Simulation summary

- NdNiGa in Pnma, orthorhombic: PBE (remark: 4f moments left out) net magnetic moment 0.00 μB per atom
- Dy3CoGaSe7 in P63, hexagonal: r2SCAN (remark: 4f moments left out) net magnetic moment 0.00 μB per atom
- CaCO3 in Pnma, orthorhombic: PBE net magnetic moment 0.00 μB per atom
- Ag3I2Br in P-3m1, trigonal: r2SCAN+rVV10 net magnetic moment 0.00 μB per atom
- Ba2IrVS6 in P-3m1: r2SCAN+rVV10 net magnetic moment 0.00 μB per atom
- BeIn2At4 in P21: r2SCAN+rVV10 net magnetic moment 0.00 μB per atom
- RaPtI6 in C2/c, monoclinic: r2SCAN+rVV10 net magnetic moment 0.00 μB per atom
- WTeCl7 in C2/m, monoclinic: r2SCAN+rVV10 net magnetic moment 0.00 μB per atom
- TlCuMnTe2 in Cc, monoclinic: r2SCAN net magnetic moment 0.00 μB per atom
- CaLa8Mn7O24 in P-1: r2SCAN+U net magnetic moment 0.68 μB per atom
- I2O5 in Pc: r2SCAN+D4 net magnetic moment 0.00 μB per atom
- Fe4Co2IrPd in P4/mmm, tetragonal: r2SCAN net magnetic moment 2.21 μB per atom
- Cs3Cu8Se6 in C2/m, monoclinic: r2SCAN net magnetic moment 0.00 μB per atom
- Na4AgHgF8 in Cmmm, orthorhombic: r2SCAN net magnetic moment 0.00 μB per atom
- Cs2AgLuBr6 in Fm-3m, cubic: HSE06 net magnetic moment 0.00 μB per atom
- Na2ZnTiO4 in C2, monoclinic: r2SCAN net magnetic moment 0.00 μB per atom
- Sr3Lu2O2F8 in C2/m: r2SCAN net magnetic moment 0.00 μB per atom
- NbAuAl in P63/mmc, hexagonal: r2SCAN net magnetic moment 0.00 μB per atom
- B2 PdBe: r2SCAN net magnetic moment 0.00 μB per atom
- CsNaCoI4 in I-4: r2SCAN+rVV10 net magnetic moment 0.43 μB per atom
- RbScCrF6 in P4mm, tetragonal: r2SCAN+U net magnetic moment 0.00 μB per atom
- Cs2LaCl6 in Fm-3m: r2SCAN+U net magnetic moment 0.11 μB per atom
- Mg4Ni2Be in I4/mmm: r2SCAN+rVV10 net magnetic moment 0.00 μB per atom
- LaVSe3 in Cmcm: PBE net magnetic moment 0.00 μB per atom
- Lu5Re2O12 in C2/m, monoclinic: PBEsol net magnetic moment 0.00 μB per atom
- VMo2N2 in I4/mmm, tetragonal: PBE net magnetic moment 0.00 μB per atom
- V2O3(OH)2 in C2/m, monoclinic: r2SCAN+U+rVV10 (remark: the magnetic order is undecided) net magnetic moment 0.22 μB per atom
- CoMnFeOsO6 in R3: r2SCAN+U net magnetic moment 0.00 μB per atom
- La5Co19 in R-3m, rhombohedral: r2SCAN net magnetic moment 1.12 μB per atom
- Cs2NaYbBr6 in Fm-3m, cubic: r2SCAN net magnetic moment 0.00 μB per atom
- Pb3Zn3WO6(PO4)2 in P321, trigonal: HSE06 net magnetic moment 0.00 μB per atom
- Y2ZrO5 in P21/m, monoclinic: r2SCAN net magnetic moment 0.00 μB per atom